Calculated properties

Compound & Symmetry & System & Functional & Result \\
\hline
La8Bi3Te4Se & R-3m, No. 166 & W-for-Bi substitution, 1/6 substitution & PBEsol & substitution energy 4.83 eV \\
Ni6AlTe2 & Cm, No. 8 & neutral Al vacancy, 36-atom cell, chemical potentials of the pure elements & r²SCAN & defect formation energy 4.08 eV \\